Calculated properties

Q: What does r²SCAN give for Mn₂Pd₄Pt₃ [C2/m]?
A: The modulus of elasticity in shear is 65.2 GPa, the Young's modulus of elasticity is 175 GPa, the Poisson's ratio (μ) is 0.34, the density is 13.8 g/cm^3, the bulk modulus B is 188 GPa and the universal anisotropy factor AU is 1.1.

Task: estimate the r2SCAN+U result for FeLi₄O₉P₂ [C2/m].
Answer: per-atom electron population of the occupied Fe(3d) states 5.6, occupied Fe 3d band center relative to the Fermi level -6.08 eV, per-atom electron population of the occupied P(3p) states 1.1, occupied P 3p band center relative to the Fermi level -5.15 eV, per-atom electron population of the occupied O(2p) states 5.1 and occupied O 2p band center relative to the Fermi level -3.03 eV

Task: estimate the r²SCAN result for Fe₈NbTa₃ [R3m].
Answer: EFG tensor eigenvalue Vzz for Nb -0.01 ×10²¹ V/m²

Task: estimate the r²SCAN result for CaEuRh2Sn4 [Amm2].
Answer: absolute local spin moment on Eu including SOC 6.72 μ_B

Q: What does r²SCAN give for Co₅Ga₄In [P4/mmm]?
A: The ρλ along the worst axis is 27.7 ×10⁻¹⁶ Ω m².

Q: What does r2SCAN + spin-orbit coupling give for Fr₂Ni₃Se₄ [Fmmm]?
A: The valence-band spin splitting is 0.00 meV, the linear-in-k valence-band spin-splitting parameter is 0.00 eV Å, the conduction-band spin splitting Δc is 0.00 meV and the conduction-band spin-splitting coefficient α is 0.00 eV Å.

Task: estimate the r²SCAN result for SrRuIrAs2 [I-4m2].
Answer: Re(ε) at 633 nm 5.3 and ε″(633 nm) 16

Task: estimate the r²SCAN result for Pt₉Sc₂V [P4/mmm].
Answer: electronic density of states N(EF) with SO coupling 0.65 per eV per atom and atomisation energy per atom including spin-orbit effects 5.81 eV/atom

Q: What does r²SCAN give for VCr5Si2 [P-4m2]?
A: The stiffness matrix element C11 is 413 GPa, the stiffness matrix element C12 is 44.1 GPa, the stiffness matrix element C13 is 58.1 GPa, the stiffness matrix element C33 is 400 GPa, the stiffness matrix element C44 is 147 GPa and the stiffness matrix element C66 is 146 GPa.

Q: What does r²SCAN give for Ge₃Pd₄ScSr₂ [P4̄m2]?
A: The ħω_p (intraband, unscreened) is 3.54 eV, the minimum Drude plasma frequency over polarization directions is 2.30 eV, the position of the lowest plasmon resonance is 13.27 eV, the −ε′/ε″ (633 nm) is 0.50, the solar absorptivity of the opaque material is 43 % and the light transmittance τv of a 10 nm layer is 41 %.

Q: What does r2SCAN shifted to the HSE06 gap give for F₁₁GaTa₂ [Ibam]?
A: The direct absorption onset at α = 1 μm⁻¹ is 4.64 eV, the calculated offset of the absorption onset above the band gap is 0.13 eV, the direct absorption onset at α = 10 μm⁻¹ is 4.87 eV, the α_dir(589 nm) is 0.00 per μm and the ideal solar cell efficiency for a 0.5 μm thick absorber with direct absorption only is 0.0 %.

Task: estimate the r²SCAN result for SrMgAg4In2 [R-3m].
Answer: small-sphere absorption in water over the 400–700 nm range 20 μm²/μm³ and small-sphere absorption in water over the 700–1350 nm range 3.2 μm²/μm³

Q: What does r²SCAN give for Au₂Ca₂Ga₃Mg [Cm]?
A: The stiffness matrix element C46 is 1.6 GPa.

Q: What does r2SCAN+rVV10 give for Sb₃Se₂Te₂ [C2/m]?
A: The stiffness matrix element C11 is 51.3 GPa, the stiffness matrix element C12 is 38.0 GPa, the stiffness matrix element C13 is 22.4 GPa, the stiffness matrix element C22 is 50.4 GPa, the stiffness matrix element C23 is 23.9 GPa and the stiffness matrix element C33 is 44.1 GPa.

Q: What does r2SCAN+rVV10 give for CuRe₂O₈·4H₂O [P1̄]?
A: The calculated minimum direct energy gap is 1.80 eV and the calculated band gap including spin-orbit coupling is 1.78 eV.

Q: What does r2SCAN+rVV10 give for C₁₄H₈CuN₈ [Cc]?
A: The stiffness matrix element C44 is 3.7 GPa, the stiffness matrix element C55 is 6.1 GPa, the stiffness matrix element C66 is 1.8 GPa, the stiffness matrix element C15 is 6.5 GPa, the stiffness matrix element C25 is -0.4 GPa and the stiffness matrix element C35 is 1.1 GPa.

Q: What does r²SCAN give for Mg4Ag3Au [R-3m]?
A: The per-atom electron population of the occupied Ag(4d) states is 9.9, the occupied Ag 4d band center relative to the Fermi level is -5.41 eV, the per-atom electron population of the occupied Au(5d) states is 9.8 and the occupied Au 5d band center relative to the Fermi level is -5.08 eV.

Task: estimate the r2SCAN+U result for NiO₆PdPu [P3̄1c].
Answer: magnetic moment on the nickel atom 1.68 μ_B, magnetic moment on the palladium atom 0.03 μ_B, magnetic moment on the plutonium atom 2.26 μ_B and magnetic moment on the oxygen atom -0.07 μ_B

Q: What does r2SCAN+rVV10 give for C₁₆H₁₄AuI₃N₂S₄ [P2₁/m]?
A: The H–C nearest-neighbor distance is 1.08 Å, the N–C nearest-neighbor distance is 1.35 Å, the first-neighbor distance r(C–C) is 1.39 Å, the C–S nearest-neighbor distance is 1.69 Å, the Au–S nearest-neighbor distance is 2.31 Å and the H–I nearest-neighbor distance is 2.85 Å.

Task: estimate the r²SCAN result for As₄Hf₂Ni₂Pd₂Ti [Pm].
Answer: per-atom electron population of the occupied Pd(4d) states 9.1, occupied Pd 4d band center relative to the Fermi level -4.14 eV, per-atom electron population of the occupied As(4s) states 1.6, occupied As 4s band center relative to the Fermi level -12.19 eV, per-atom electron population of the occupied As(4p) states 3.8 and occupied As 4p band center relative to the Fermi level -4.35 eV

Task: estimate the r²SCAN result for CaFeGe₂Ir [I4̄m2].
Answer: logarithmic volume derivative of the magnetic moment 0.64 and bulk modulus B 108 GPa

Q: What does r²SCAN give for GeLa₂Si₃Zn₄ [P4̄m2]?
A: The Re(ε) at 633 nm is 0.49 and the ε″(633 nm) is 28.

Task: estimate the r²SCAN result for Cu₂DySi₂ [I4/mmm].
Answer: Re(ε) at 633 nm -0.38 and ε″(633 nm) 20

Q: What does r2SCAN+rVV10 give for CeI₄K [C2/m]?
A: The EFG tensor eigenvalue Vzz for K is -0.90 ×10²¹ V/m², the K quadrupolar asymmetry parameter ηQ is 1, the absolute value of the nuclear quadrupole coupling constant of potassium is 1.32 MHz and the highest nuclear quadrupole resonance frequency of potassium is 0.759 MHz.

Task: estimate the r²SCAN result for Ba3Tb2O5Cl2 [I4/mmm].
Answer: effective hole mass parallel to the ab plane 0.87 m_0

Q: What does r²SCAN give for beta-LiSn [I41/amd]?
A: The first-neighbor distance r(Li–Li) is 2.94 Å, the Li–Sn nearest-neighbor distance is 3.01 Å and the first-neighbor distance r(Sn–Sn) is 3.01 Å.

Q: What does r²SCAN give for InRh₄Zn₂Zr [P4/mmm]?
A: The per-atom electron population of the occupied In(5s) states is 1.1, the occupied In 5s band center relative to the Fermi level is -6.68 eV, the per-atom electron population of the occupied In(5p) states is 2.4 and the occupied In 5p band center relative to the Fermi level is -3.72 eV.

Task: estimate the HSE06 result for CuSe₃TiTl [P2₁/m].
Answer: calculated minimum direct energy gap 0.96 eV, calculated band gap including spin-orbit coupling 0.77 eV and calculated direct gap Eg,dir with spin-orbit coupling included 0.90 eV

Q: What does r²SCAN give for AlScZr₂ [I4/mmm]?
A: The volume per atom is 21.2 A^3/atom.

Task: estimate the r2SCAN+rVV10 result for Ho₃NTe₃ [P2₁/c].
Answer: per-atom electron population of the occupied Te(5p) states 4.6 and occupied Te 5p band center relative to the valence band maximum -2.23 eV

Q: What does r2SCAN shifted to the HSE06 gap give for Li₅P₃Th [Cmcm]?
A: The n(0) is 3.21, the high-frequency relative permittivity is 10.3, the optical constant n at 589 nm is 3.53, the optical birefringence (λ → ∞) is 0.319, the 589 nm birefringence is 0.554 and the direct absorption onset at α = 1 μm⁻¹ is 1.27 eV.

Task: estimate the r²SCAN result for HfO₇P₂ [P2₁/c].
Answer: electron effective mass for density of states calculations 1.6 m_0, conduction band effective density of states Nc at room temperature 5.3e+19 cm^-3, energy separation to the next conduction band 0.01 eV, hole effective mass mh* 4.3 m_0, DOS effective mass m*_DOS (holes) 6.1 m_0 and effective density of states at the valence band edge at room temperature 3.8e+20 cm^-3